With DFT (PBEsol), we obtain for CdZnS2 in Pm (ε_biax = +0.75% in the (001) plane) a computed lowest direct band-gap energy E_dir of 1.270 eV. Calculations on In2PSb in P-4m2 with DFT (PBE) (remark: doubtful) yield a G_VRH of 22.11 GPa, a modulus of elasticity (Hill average) of 57.35 GPa, an elastic constant C11 of 77.32 GPa, an elastic constant C12 of 27.91 GPa, an elastic constant C13 of 35.79 GPa and an elastic constant C33 of 69.67 GPa.